{"formula": "amorphous InGaZnO4", "case": "Ga atom (bonded to 4 O; 3.91 Å from the defect) at an O vacancy holding one H (charge -1; as H on metal; the missing O was bonded to 2 Ga and 1 Zn; nearest metals Ga at 1.9 Å, Zn at 2.1 Å, Ga at 2.7 Å, Ga at 3.1 Å and Zn at 3.4 Å)", "xc": "HSE06 on r²SCAN geometries", "remark": "such values missed their lab check; a learned potential made the glass; it may ionize in a larger cell; metals trap two of the electrons, and in HSE06 such forms are almost never as stable as charge +1", "gallium-71 quadrupolar coupling C_Q [MHz]": -12.4}
{"formula": "gallium zinc oxide (amorphous, 1 Ga per 2 Zn)", "case": "O atom (bonded to 4 Zn; 2.94 Å from the defect) at an O vacancy holding one H (charge +1; as H on metal; the missing O was bonded to 1 Ga and 3 Zn; nearest metals Ga at 1.8 Å, Zn at 1.9 Å, Zn at 2.4 Å, Zn at 3.0 Å and Zn at 3.2 Å)", "xc": "LAK on r²SCAN geometries", "remark": "such values missed their lab check; a learned potential made the glass", "¹⁷O QCC (C_Q) [MHz]": 2.09}
{"formula": "beta-Si3N4", "sg": "P63/m", "case": "interstitial In, in the lowest form on its migration path", "xc": "r2SCAN", "remark": "not checked against measurements", "relaxation volume for q = +1, EF at the VBM [Å^3]": 7.6, "relaxation volume of the defect with charge +1, electron chemical potential at the CBM [Å^3]": 9.9}
{"formula": "the reaction RuH2(PF3)* → RuH2* + PF3* on Ru(0001)", "xc": "RPBE//rev-vdW-DF2", "remark": "an earlier saddle may be higher", "forward barrier Ea,fwd, referenced to the adsorbed reactant [eV]": 0.32}